Simulation summary

We ran DFT-PBEsol on the (100) facet of monoclinic MgBiS2Br (C2/m) (12.6 Å film) and found that its electron affinity is 3.98 eV.
We ran DFT-r2SCAN on Au substituting for Cu in Y3Cu (P4/mmm) (12.5% Au) and found that its lattice parameter a is 3.495 Å, its lattice parameter c is 8.982 Å, its doped-site bond distance d_avg, averaged over the 8 nearest neighbours is 3.046 Å and its lattice volume change on a per-atom basis is 0.713 %.
We ran MACE-MPA-0 (machine-learned potential) on a neutral Al vacancy (site 2 of 4) in orthorhombic GaAl4P2As3 (Imm2) (30-atom cell, from the pure elements) and found that its energy of formation is 3.75 eV.
When a neutral Hf vacancy in MgHf4N5 (I4/m) (30-atom cell) is calculated with DFT-HSE06, the near-Fermi-level density of states (DOS, window half-width ≈ 0.4 eV) is 0.138 states/eV per atom.
We ran vdW-DF2 on monoclinic BaIrRh2In4 intermetallic (C2/m) and found that its computed band-gap energy is 0.00 eV.
We ran DFT-PBEsol on a film, in (100) orientation, of Y2Ge3N4O3 (about 8 Å thick (on the ordered crystal's own axes), with As for the outermost N) and found that its electron affinity is 5.01 eV.
When orthorhombic Sr2SbNO3 (Cmcm) is calculated with PBE0-1/3, the computed band-gap energy is 3.35 eV.
We ran AM05 on a neutral Hf vacancy in tetragonal HfZrNb2Sn2 intermetallic (I4mm) (30-atom cell, from the pure elements) (remark: doubtful: it includes the strain energy of another functional's geometry) and found that its energy of formation is 2.83 eV.
We ran DFT-PBEsol on B5N4P (Imm2) (remark: doubtful: the average over energy may be far from the value at the Fermi level itself, and can even change the other way) and found that its near-Fermi-level density of states (DOS, window half-width ≈ 0.4 eV) is 0.010 states/eV per atom.
We ran DFT-r2SCAN on neutral antisite In on the Ti sublattice (14-fold site) in tetragonal Ti5InGa2 intermetallic (I4/mcm) (32-atom cell) and found that its near-Fermi-level density of states (DOS, window half-width ≈ 0.4 eV) is 1.085 states/eV per atom.
When tetragonal WCo3Al2 intermetallic (P4/mmm) is calculated with DFT-PBEsol, the near-Fermi-level density of states (DOS, window half-width ≈ 0.2 eV) is 0.470 states/eV per atom, the arithmetic mean of the Voigt and Reuss shear moduli is 140.5 GPa, the E_Hill is 350.1 GPa, the elastic stiffness coefficient c11 is 417.1 GPa, the elastic stiffness coefficient c12 is 126.8 GPa and the elastic stiffness coefficient c13 is 160.7 GPa.
We ran SevenNet-0 (machine-learned potential) on a neutral Ga vacancy (site 4 of 5) in Ga5Al2Sb7 (R3m) (42-atom cell, from the pure elements) and found that its energy of formation is 1.27 eV.
We ran rVV10 on Sn5Te6 (C2/m) and found that its lattice parameter a is 7.697 Å, its lattice parameter b is 4.442 Å and its lattice parameter c is 21.90 Å.
We ran DFT-r2SCAN on a neutral Si vacancy (site 1 of 2) in orthorhombic sodium palladium silicide NaPd3Si2 (Imm2) (36-atom cell) and found that its mean outward relaxation of the nearest neighbours around the defect is 0.001 Å and its largest atomic shift in the host crystal is 0.203 Å.
We ran HSE06+SOC on a Ba-for-La substitution in rhombohedral Na2LaO6I (R-3) (1 in 7) (remark: doubtful: the k-mesh, or the interpolation on it, may be too coarse) and found that its computed largest eigenvalue gap in the neighborhood of the Fermi level is 4.303 eV.
We ran r2SCAN+rVV10 on the (010) facet of monoclinic yttrium scandium aluminum nitride Y3Sc2AlN6 (C2/m) (9.8 Å film) and found that its ionization potential is 3.17 eV.
When an atomically thin sheet of monoclinic Hf2S3Te (Pm) (1 layer) is calculated with HSE06+D3, the electron affinity is 4.81 eV.
We ran SevenNet-l3i5 (machine-learned potential) on orthorhombic YTaN2O (Pmc21) and found that its lowest ω_opt(Γ) (< 0 if imaginary) is 76.28 cm-1.
We ran DFT-r2SCAN on the (110) facet of tetragonal Ti5Co4Al intermetallic (P4/mmm) (4.1 Å film) (remark: doubtful) and found that its γ_surf is 2.10 J/m².
When a neutral Ti vacancy (site 2 of 2) in monoclinic titanium vanadium chromium nitride Ti4VCrN6 (C2/m) (24-atom cell, from the pure elements) is calculated with DFT (LDA) (remark: doubtful: it includes the strain energy of another functional's geometry), the energy of formation is 4.34 eV.
When Ta8VN9 (R3m) (close pair) is calculated with HSEsol, the near-Fermi-level density of states (DOS, window half-width ≈ 0.4 eV) is 0.032 states/eV per atom.
We ran r2SCAN+SOC on the (001) facet of orthorhombic AuCu3In intermetallic (Imma) (12.7 Å film) and found that its E_vac − E_F is 4.27 eV.
We ran DFT-PBEsol on tetragonal Pt3AuZn4 intermetallic (P4/mmm) and found that its near-Fermi-level density of states (DOS, window half-width ≈ 0.2 eV) is 0.245 states/eV per atom, its arithmetic mean of the Voigt and Reuss shear moduli is 56.58 GPa, its E_Hill is 153.8 GPa, its elastic stiffness coefficient c11 is 276.4 GPa, its elastic stiffness coefficient c12 is 125.0 GPa and its elastic stiffness coefficient c13 is 158.6 GPa.
We ran EAM (force field) on the (110) facet of tetragonal CoPd3 intermetallic (P4/mmm) (3.8 Å film) and found that its γ_surf is 1.75 J/m².